Calculated properties

Q: What does DFT (r2SCAN) give for ScFe2 (space group Fd-3m)?
A: The interband ε2 (3 eV) is 13 and the interband ε2 (5 eV) is 9.7.

Task: estimate the DFT (r2SCAN) result for ordered Hf0.5Ti1.5Mn (space group P4/mmm).
Answer: interband ε2 (3 eV) 15 and interband ε2 (5 eV) 8.4

Q: What does DFT (r2SCAN) give for Ni3Sb (space group Pm-3m)?
A: The interband ε2 (0.5 eV) is 22, the interband ε2 (0.75 eV) is 16, the interband ε2 (1 eV) is 30, the interband ε2 (1.25 eV) is 52, the interband ε2 (1.5 eV) is 42 and the interband ε2 (2 eV) is 18.

Task: estimate the DFT (r2SCAN) result for Sc4RuAl (space group C2/c).
Answer: interband ε2 (0.5 eV) 82, interband ε2 (0.75 eV) 48, interband ε2 (1 eV) 32, interband ε2 (1.25 eV) 25, interband ε2 (1.5 eV) 21 and interband ε2 (2 eV) 14

Q: What does DFT (r2SCAN) give for LaNiAl (space group P21/c)?
A: The interband ε2 (3 eV) is 15 and the interband ε2 (5 eV) is 7.1.

Task: estimate the DFT (r2SCAN) result for Ca2MgZn4In3 (space group P-4m2).
Answer: interband ε2 (0.5 eV) 57, interband ε2 (0.75 eV) 26, interband ε2 (1 eV) 16, interband ε2 (1.25 eV) 14, interband ε2 (1.5 eV) 14 and interband ε2 (2 eV) 22

Q: What does DFT (r2SCAN) give for La2NbRh4As3 (space group P-4m2)?
A: The interband ε2 (3 eV) is 17 and the interband ε2 (5 eV) is 10.

Q: What does DFT (r2SCAN) give for LaAuZn (space group P-6m2)?
A: The interband ε2 (0.5 eV) is 76, the interband ε2 (0.75 eV) is 62, the interband ε2 (1 eV) is 40, the interband ε2 (1.25 eV) is 28, the interband ε2 (1.5 eV) is 20 and the interband ε2 (2 eV) is 11.